Calculated properties

Crystal  Space group  System  lab value  Functional  Remark  Result
BaCd2Pb3S6  C2/m  -  -  PBEsol  -  energy of formation -0.79 eV per atom
Ca3Ag2Al  Cmmm  -  -  PBEsol  -  volume 24.4 Å³ per atom
Cs2Sr2PAs  P4mm  -  -  PET-OMAD-S (machine-learned potential)  -  bulk modulus 19 GPa
NbRhSb  F-43m  -  -  HISS  -  volume 19.3 Å³ per atom
WRu2Cu  Fm-3m  -  -  r²SCAN+SOC  -  density of states within about 0.2 eV of the Fermi level 1.069 states/eV per atom; mean Fermi velocity 3.000 10⁵ m/s
TiPt2In  Fm-3m  -  -  HSE06  -  density of states within about 0.2 eV of the Fermi level 0.574 states/eV per atom; mean Fermi velocity 5.877 10⁵ m/s
MgWSe4  P2/c  -  -  HSE06  -  calculated band gap 0.00 eV
Ca3BSbO3  P6_3/mmc  -  -  PBEsol  without LO-TO splitting  top optical phonon 1263 cm⁻¹
TiSeTe  C2/m  -  TiSeTe (CdI2 type, P-3m1): density = 5.79 g/cm³ (X-ray diffraction)  r²SCAN+rVV10  -  density 5.671 g/cm³; mean distance to the nearest neighbour 2.616 Å; lattice constant a 14.19 Å; lattice constant b 3.647 Å; lattice constant c 6.364 Å; β of the conventional cell 115.2 °
rhombohedral BaBiO3  -  -  -  PET-MAD-S 1.6 (machine-learned potential)  doubtful: the cell's symmetry or starting geometry may have kept it from a lower structure  lowest optical phonon at the zone centre (negative if imaginary) 39.04 cm⁻¹
Hf2PdSi2  Immm  at 1.5 GPa  -  r²SCAN  -  longest distance from Si to its first shell of neighbours 2.418 Å; change in volume -0.862 %
Cs3AgMoWO8  P3m1  -  -  HSE06  -  energy of formation -1.92 eV per atom
RbTaF6  Fm-3m  under uniaxial strain of +3% in the [111] direction, other dimensions fixed  -  HSE06  -  calculated band gap 8.79 eV
In3Se2S2  C2/m  -4.5% biaxial strain in (001), no Poisson relaxation  -  r²SCAN+D3(BJ)  -  density of states within about 0.2 eV of the Fermi level 0.166 states/eV per atom; energy relative to the unstrained cell 45.28 meV/atom; mean in-plane stress, positive in tension -7.808 GPa
zinc-blende ZnO  -  +2.4% uniaxial strain parallel to [001]  -  LDA  -  energy relative to the unstrained cell 1.078 meV/atom; uniaxial stress, positive in tension 1.496 GPa
Zr3Ga  P6_3/mmc  -  -  PET-OMAD-S (machine-learned potential)  -  energy of formation -0.34 eV per atom